DFT results

We ran r2SCAN on BeCdGe2P4 [I-4] and found that its highest lattice vibrational frequency is 529 cm-1, its highest long-wavelength LO phonon frequency ωLO is 529 cm-1, its average phonon wavenumber is 272 cm-1, its first-moment Debye temperature is 522 K, its largest gap in the phonon spectrum is 90 cm-1 and its zero-point energy (ZPE) is 50.6 meV/atom.